DFT results

At the r²SCAN+SOC level, hole-type charge carriers in orthorhombic SnAg2TeS2 (Cmc21, No. 36) (remark: The undoped crystal's own electrons and holes change the coefficient by 10 μV/K or more up to 10¹⁸ per cm³ at 600 K and up to 10¹⁹ at 900 K, and the second set's often at heavier doping and lower temperature too. Those values, of which some even have their sign reversed, hang on the gap, and on giving electrons and holes the same relaxation time. r2SCAN usually makes a gap too narrow. HSE06 gives these bands a gap of 1.06 eV) shows a Seebeck coefficient at 600 K (doping 1e+18 per cm³) of 532 μV/K, a Seebeck coefficient at 600 K (doping 1e+19 per cm³) of 457 μV/K, a Seebeck coefficient at 600 K (doping 1e+20 per cm³) of 268 μV/K and a Seebeck coefficient at 600 K (doping 1e+21 per cm³) of 111 μV/K.
According to HSE06+SOC, hole-type charge carriers in monoclinic BeZnS2 (Cm, No. 8) has a Seebeck coefficient at 600 K (doping 1e+18 per cm³) of 601 μV/K, a Seebeck coefficient at 600 K (doping 1e+19 per cm³) of 404 μV/K, a Seebeck coefficient at 600 K (doping 1e+20 per cm³) of 224 μV/K and a Seebeck coefficient at 600 K (doping 1e+21 per cm³) of 110 μV/K.
According to r²SCAN+SOC, electron transport in triclinic Ag5AsSe4 (P1, No. 1) (remark: The undoped crystal's own electrons and holes change the coefficient by 10 μV/K or more up to 10¹⁸ per cm³ at 900 K, and the second set's often at heavier doping and lower temperature too. Those values hang on the gap, and on giving electrons and holes the same relaxation time. r2SCAN usually makes a gap too narrow. HSE06 gives these bands a gap of 1.52 eV) has a Seebeck coefficient at 600 K (doping 1e+18 per cm³) of -571 μV/K, a Seebeck coefficient at 600 K (doping 1e+19 per cm³) of -375 μV/K, a Seebeck coefficient at 600 K (doping 1e+20 per cm³) of -199 μV/K and a Seebeck coefficient at 600 K (doping 1e+21 per cm³) of -88 μV/K.
According to r²SCAN+SOC, electron transport in orthorhombic PbS (lead sulfide) (Pnma, No. 62) (remark: The undoped crystal's own electrons and holes change the coefficient by 10 μV/K or more up to 10¹⁸ per cm³ at 900 K, and the second set's often at heavier doping and lower temperature too. Those values hang on the gap, and on giving electrons and holes the same relaxation time. r2SCAN usually makes a gap too narrow. HSE06 gives these bands a gap of 1.31 eV) has a Seebeck coefficient at 600 K (doping 1e+18 per cm³) of -570 μV/K, a Seebeck coefficient at 600 K (doping 1e+19 per cm³) of -376 μV/K, a Seebeck coefficient at 600 K (doping 1e+20 per cm³) of -203 μV/K and a Seebeck coefficient at 600 K (doping 1e+21 per cm³) of -99 μV/K.
According to r²SCAN+SOC, electrons in monoclinic Li2SnO3 (C2/c) has a Seebeck coefficient at 600 K (doping 1e+18 per cm³) of -482 μV/K, a Seebeck coefficient at 600 K (doping 1e+19 per cm³) of -287 μV/K and a Seebeck coefficient at 600 K (doping 1e+20 per cm³) of -117 μV/K.
At the r²SCAN+SOC level, holes in Pb3Mg3(TeO6)(PO4)2 (P321) shows a Seebeck coefficient at 600 K (doping 1e+18 per cm³) of 731 μV/K, a Seebeck coefficient at 600 K (doping 1e+19 per cm³) of 533 μV/K, a Seebeck coefficient at 600 K (doping 1e+20 per cm³) of 336 μV/K and a Seebeck coefficient at 600 K (doping 1e+21 per cm³) of 146 μV/K.
According to r²SCAN+SOC, electron transport in orthorhombic Pb5Zr3Ti2O15 (PZT 60/40) (Cmm2, No. 35) has a Seebeck coefficient at 600 K (doping 1e+18 per cm³) of -657 μV/K, a Seebeck coefficient at 600 K (doping 1e+19 per cm³) of -459 μV/K, a Seebeck coefficient at 600 K (doping 1e+20 per cm³) of -263 μV/K and a Seebeck coefficient at 600 K (doping 1e+21 per cm³) of -87 μV/K.
According to r²SCAN+SOC, hole-type charge carriers in rhombohedral Y2(CN2)3 (yttrium carbodiimide) (R-3c, No. 167) has a Seebeck coefficient at 600 K (doping 1e+18 per cm³) of 826 μV/K, a Seebeck coefficient at 600 K (doping 1e+19 per cm³) of 628 μV/K, a Seebeck coefficient at 600 K (doping 1e+20 per cm³) of 429 μV/K and a Seebeck coefficient at 600 K (doping 1e+21 per cm³) of 230 μV/K.